Q: What does PBEsol give for ZrRuCoAl (F-43m, No. 216)?
A: The elastic tensor component C44 is 94.61 GPa, the Poisson's ratio (Hill) is 0.285, the polycrystalline longitudinal elastic wave velocity vl is 6.356 km/s, the transverse wave speed cT in a polycrystalline solid is 3.486 km/s and the Debye temperature derived from elastic moduli is 476.6 K.

Task: estimate the r2SCAN+D3(BJ) result for Mo₃S₂Te₄ (P3m1, No. 156) (under 1.5 GPa).
Answer: relative change in volume ΔV/V0 -3.500 %

Task: estimate the r2SCAN result for NpCuNO (P4/nmm, No. 129) (remark: doubtful: it includes the strain energy of another functional's geometry).
Answer: formation enthalpy -1.45 eV atom⁻¹

Q: What does WC give for LiZrRhSi (F-43m, No. 216)?
A: The harmonic average of the effective mass of holes over crystal directions is 0.948 m0, the arithmetic mean of the Voigt and Reuss shear moduli is 74.15 GPa, the modulus of elasticity (Hill average) is 191.6 GPa, the elastic tensor component C11 is 218.8 GPa and the elastic tensor component C12 is 121.0 GPa.

Task: estimate the MEAM (force field) result for Ti₃Co₁₃ (P-6m2, No. 187) (under 4 GPa).
Answer: cell volume per atom 11.3 Å^3/atom

Q: What does PBEsol+DMFT give for TcF₆ (R-3, No. 148) (under 4 GPa)?
A: The maximum long-time d-shell magnetic moment in the paramagnetic phase is 0.849 μ_B and the highest instantaneous on-site magnetic moment of the d electrons is 1.651 μ_B.

Task: estimate the PET-OMAD-S (machine-learned potential) result for Sr₂Mg₂SiGa (P2₁/m, No. 11).
Answer: incompressibility 35 GPa

Q: What does LDA give for LiBSe₂ (I-42d, No. 122) (uniaxially strained by -1% along [001])?
A: The electron effective mass is 0.39 m0.

Task: estimate the PBEsol result for CaTiRhP₂ (I-4m2, No. 119).
Answer: calculated density 5.081 g/cm³, average distance from each atom to its closest neighbor 2.547 Å, unit cell dimension a 4.044 Å, c-axis length 10.11 Å and mean Ti-site bond distance (CN = 4) 2.407 Å

Task: estimate the rVV10 result for C₆H₄F₈N₂O₆ (P-1, No. 2) (remark: doubtful).
Answer: harmonic average of the effective mass of holes over crystal directions 8.869 m0

Task: estimate the r2SCAN+rVV10 result for MgHfPtZn (P42/mmc).
Answer: formation enthalpy -0.63 eV atom⁻¹

Task: estimate the BLYP result for Pb5Ge4Si7 (Pm) (+5.4% shear strain between [010] and [001]).
Answer: calculated band gap 0.00 eV

Measurements on CaTe (B1, Fm-3m) find a formation enthalpy of -263.6 kJ/mol (298.15 K).
Task: estimate the SevenNet-l3i5 (machine-learned potential) result for B2 CaTe.
Answer: formation enthalpy -1.39 eV atom⁻¹

Task: estimate the PBEsol result for Na₂ZrSeO₆ (R-3, No. 148) ((0001) in-plane biaxial strain of +1%).
Answer: cell volume per atom 11.2 Å^3/atom

Q: What does HSEsol give for AgZrNO (P4/mmm, No. 123)?
A: The electronic density of states near the Fermi level (within about 0.2 eV) is 0.180 states/eV per atom and the ⟨vF⟩ is 7.544 10⁵ m/s.

Q: What does LDA give for Ti₂Mo₅ (R-3m, No. 166)?
A: The electronic density of states near the Fermi level (within about 0.2 eV) is 0.766 states/eV per atom.